First-principles data

When the C54 TiSi2(001)/N-terminated TiN(111) coincidence interface containing interstitial H (area per solute 1.38 nm², commensurate at 7:19 surface cells, twist angle of 4.2°, in-plane strains of -3.1% and -3.6% in TiN, lattice axes labelled a < b < c) is calculated with r²SCAN (remark: not checked against measurements; an idealized interface, with no sites tried inside the TiN; the fracture surfaces are metastable; the host has moments that may be an artifact; the conductor would break within itself first), the free-surface segregation energy from an interstitial site in bulk TiSi2 (negative if bound) (solute on the TiN fracture surface) is -2.08 eV.